[r²SCAN+rVV10] Be2(BO3)(OH)·H2O in P1: volume = 8.1 Å³/atom